Crystal	Space group	Method	Result
La<sub>3</sub>Rh<sub>7</sub>Pt<sub>2</sub>	R-3m, no. 166	r²SCAN	average net Bader charge per La atom 1.51 e; average net Bader charge per Rh atom -0.48 e; average net Bader charge per Pt atom -0.58 e
TaCo<sub>4</sub>Ir	F-43m, no. 216	r²SCAN	average net Bader charge per Ta atom 1.41 e; average net Bader charge per Co atom -0.09 e; average net Bader charge per Ir atom -1.06 e
PdAuBi	Cmcm, no. 63	r²SCAN	average net Bader charge per Pd atom -0.29 e; average net Bader charge per Au atom -0.31 e; average net Bader charge per Bi atom 0.60 e
KSc(SO4)2	P-3m1	r²SCAN	average net Bader charge per K atom 0.91 e; average net Bader charge per Sc atom 2.24 e; average net Bader charge per S atom 4.14 e; average net Bader charge per O atom -1.43 e
CuCr5S8	F-43m	r²SCAN	average net Bader charge per Cu atom 0.62 e; average net Bader charge per Cr atom 1.37 e; average net Bader charge per S atom -0.94 e
IrO<sub>2</sub>H<sub>5</sub>Cl<sub>6</sub>	C2/c, no. 15	r²SCAN+rVV10	average net Bader charge per Ir atom 1.39 e; average net Bader charge per O atom -1.23 e; average net Bader charge per H atom 0.65 e; average net Bader charge per Cl atom -0.36 e
CoRh<sub>3</sub>	Imm2, no. 44	r²SCAN	average net Bader charge per Co atom 0.45 e; average net Bader charge per Rh atom -0.15 e
Pd<sub>6</sub>Sn<sub>2</sub>Se	P-62m, no. 189	r²SCAN	average net Bader charge per Pd atom -0.21 e; average net Bader charge per Sn atom 0.73 e; average net Bader charge per Se atom -0.21 e
Ca<sub>2</sub>Pt<sub>6</sub>P	C2/m, no. 12	r²SCAN	average net Bader charge per Ca atom 1.41 e; average net Bader charge per Pt atom -0.51 e; average net Bader charge per P atom 0.26 e
SrNi<sub>3</sub>In<sub>2</sub>	P6/mmm, no. 191	r²SCAN	average net Bader charge per Sr atom 1.34 e; average net Bader charge per Ni atom -0.46 e; average net Bader charge per In atom 0.01 e
Na4P2Se6	Cmce	r²SCAN+rVV10	average net Bader charge per Na atom 0.87 e; average net Bader charge per P atom 0.37 e; average net Bader charge per Se atom -0.70 e
Sr<sub>2</sub>Pd<sub>3</sub>ZnAs<sub>4</sub>	P-4m2, no. 115	r²SCAN	average net Bader charge per Sr atom 1.43 e; average net Bader charge per Pd atom -0.44 e; average net Bader charge per Zn atom 0.45 e; average net Bader charge per As atom -0.50 e